HSE06 run on monoclinic zirconia, lanthanum-fluorine pair (La_Zr–F_O), charge +1, spin 1/2, on the O site with 3 Zr at a mean 2.09 Å, about C1 symmetry, nucleus: F with 2 Zr at 2.10 to 2.25 Å and 1 La at 2.32 Å, part of the defect, 3.11 Å from the atom with the most spin (remark: a lower, rearranged state exists; in a test radical the isotropic part was over 25% off the all-electron value) finished: ¹⁹F isotropic hfc constant = -0.15 MHz, axial component b of the fluorine-19 hyperfine interaction (A∥ = a_iso + 2b) = 1.31 MHz